Simulation summary

crystal  case  functional  remark  impurity segregation energy at its preferred segregation site, relative to its preferred site in bulk iridium (negative if bound) [eV]
Ti at the Σ5 (310)[001] symmetric tilt grain boundary of Ir (fcc)  1.07 solute atoms per nm²  PBEsol  the same calculation in r2SCAN missed its lab check  -0.22